{"formula": "SiF2I2 adsorbate on the Si-terminated (021) surface of ZrSi2 (axis setting c < a < b)", "xc": "r2SCAN+rVV10//rev-vdW-DF2", "remark": "the same calculation in rev-vdW-DF2 missed its lab check; some starts fell apart, so it may be short-lived", "adsorption energy E_ads (negative = bound) [eV]": -0.55, "E_f (vs. HF(g), SiH4(g), HI(g), H2(g)) [eV]": -4.54}
{"formula": "SiH3N(CH3)2 adsorbed on Si-terminated MnP-type RhSi(011) (axes b < a < c) precovered with 7.6 Cl per nm²", "case": "in-plane cell area 1.58 nm²", "xc": "optB88-vdW//rev-vdW-DF2", "remark": "the same calculation in rev-vdW-DF2 missed its lab check on clean surfaces; the layer rearranges into a higher form than its reference, and a lower one may exist", "adsorption energy E_ads (negative = bound) [eV]": -0.85}